Computed values

[r2SCAN+D3(BJ)-ATM+SOC] Pt5S4Se3Te3 (space group P1), neutral Pt vacancy (next to 2 S, 2 Se and 2 Te), 30-atom cell, from the pure elements (remark: doubtful: it includes the strain energy of another functional's geometry): defect formation energy = 2.1 eV